Simulation summary

formula & symmetry & system & method & remark & result \\
\hline
Bi2ScAlO6 & R3 & +1.5% biaxial strain in the (0001) plane, other dimensions held & N12-SX & - & computed minimum direct band gap 4.394 eV \\
Rb$_2$TeS$_2$F$_4$ & C2/m & - & r²SCAN & - & enthalpy of formation -1.81 eV/atom \\
SrPdTe & F$\bar{4}$3m & constrained to the CaPdTe lattice & HSE & - & computed minimum direct band gap 1.395 eV \\
Ga$_3$Al$_2$N$_4$P & Cm & under biaxial strain of +2% in the (010) plane & r²SCAN & - & ΔE vs. the undeformed cell 11.19 meV per atom; average in-plane normal stress (+ tensile, − compressive) 7.061 GPa \\
TiMo3C2P2 & P3m1 & - & HSE & - & elastic stiffness coefficient c$_{33}$ 379.9 GPa; elastic stiffness coefficient c$_{44}$ 162.6 GPa; polycrystalline Poisson's ratio ν (Hill average) 0.312; polycrystalline longitudinal sound velocity 7.403 km s⁻¹; polycrystalline transverse sound velocity 3.869 km s⁻¹; Debye temperature Θ$_D$ from the average sound velocity 558.2 K \\
Al2GaBAs4 & Pmm2 & - & GGA-PBEsol & - & average volume per atom 20.4 Å3/atom \\
TiNbSb & I4mm & - & GGA-PBEsol & - & Debye temperature Θ$_D$ from the average sound velocity 404.2 K \\
Ta$_3$WCo$_2$ & Fmm2 & under biaxial strain of +1.5% in the (001) plane & OFR2 & - & DOS within ~0.2 eV of E$_F$ 0.827 states/eV per atom; ΔE vs. the undeformed cell 6.480 meV per atom; average in-plane normal stress (+ tensile, − compressive) 5.014 GPa \\
Ni$_3$Sn$_4$ & C2/m & +2.4% [010]/[100] shear strain & PET-OMat-S (machine-learned potential) & without LO-TO splitting & highest Γ-point phonon frequency 240 cm^-1 \\
MnPtCl6 & R-3 & - & LDA & - & largest on-site spin moment 4.168 μB \\
Cu5Ge & Cmmm & on the lattice of Cu5Si & LDA & - & DOS within ~0.2 eV of E$_F$ 0.298 states/eV per atom \\
SrLa$_2$SnO$_6$ & R$\bar{3}$ & - & GGA-PBEsol & - & average volume per atom 15.5 Å3/atom \\
V4GaSn & P4/mmm & - & SCAN & doubtful: it includes the strain energy of another functional's geometry & enthalpy of formation -0.20 eV/atom \\
TiNi$_2$ & Fd$\bar{3}$m & - & r²SCAN & - & DOS within ~0.2 eV of E$_F$ 1.170 states/eV per atom \\
Ca$_3$PBr$_3$ & Pm$\bar{3}$m & - & LDA & - & hole effective mass m$_h$* harmonically averaged over directions 0.333 m_e; Voigt–Reuss–Hill shear modulus 27.76 GPa; VRH Young's modulus 69.72 GPa; elastic stiffness coefficient c$_{11}$ 116.1 GPa; elastic stiffness coefficient c$_{12}$ 13.32 GPa \\
Rb$_2$HgGeSe$_4$ & I$\bar{4}$ & - & PET-OMAD-S (machine-learned potential) & - & enthalpy of formation -0.68 eV/atom \\
MgAs$_2$ & I4$_1$22 & - & GGA-PBEsol & doubtful & static dielectric constant ε$_0$ 16.4 \\
BaLaAu$_2$Sn$_2$ & P$\bar{3}$m1 & - & r²SCAN & - & average volume per atom 28.9 Å3/atom \\
Cs2AgIrCl6 & Fm-3m & - & vdW-DF-cx & - & average volume per atom 25.4 Å3/atom \\
AgTl$_2$TaO$_4$ & Cm & - & HSE & - & lowest ω$_{opt}$(Γ) (< 0 if imaginary) 26.71 cm^-1 \\
TiCuIn & P63/mmc & - & HSEsol & - & computed band-gap energy 0.00 eV \\
ordered In$_{0.5}$Ga$_{0.5}$As$_{0.25}$Sb$_{0.25}$P$_{0.5}$ & Pm & - & HSE & - & electron band mass 0.08 m_e \\
FeTaO$_4$ & F222 & - & PET-OMat-S (machine-learned potential) & - & Voigt–Reuss–Hill shear modulus 49.35 GPa; VRH Young's modulus 134.8 GPa; Γ-point frequency of the computational cell's topmost phonon branch 889.4 cm^-1; polycrystalline Poisson's ratio ν (Hill average) 0.365; polycrystalline longitudinal sound velocity 5.985 km s⁻¹; polycrystalline transverse sound velocity 2.755 km s⁻¹ \\
WMo3Te8 & Imm2 & -1.5% biaxial strain in the (010) plane & r2SCAN+rVV10 & - & a-axis length 3.489 Å; lattice constant b 28.59 Å; c-axis lattice parameter 6.043 Å; density 8.223 g/cc; mean NN distance 2.711 Å; distance from molybdenum to the closest atom in its first coordination shell 2.711 Å \\
In4GaP2As3 & R3m & - & r²SCAN & - & electron band mass 0.03 m_e \\
InCoCu2Sn8 & I4/mmm & - & r²SCAN & - & DOS within ~0.4 eV of E$_F$ 0.513 states/eV per atom \\
ZrW$_2$Si$_2$ & P4/mbm & - & GGA-PBEsol & - & average volume per atom 15.5 Å3/atom \\
AcAgOSe & P4/nmm & under biaxial strain of +1.5% in the (110) plane & GGA-PBEsol & without LO-TO splitting & highest Γ-point phonon frequency 414 cm^-1 \\
Nb$_3$CoAl$_3$Si$_2$ & P$\bar{6}$2m & - & MACE-MPA-0 (machine-learned potential) & - & average volume per atom 14.8 Å3/atom \\
Mg2Cd3S5 & Imm2 & - & GGA-PBEsol & without LO-TO splitting & highest Γ-point phonon frequency 350 cm^-1 \\
Ta2V2AlSn & C2/m & - & OFR2 & - & average volume per atom 16.1 Å3/atom \\
NaAlHf2O6 & R3 & - & MACE-MPA-0+D3(BJ) (machine-learned potential) & - & enthalpy of formation -3.32 eV/atom \\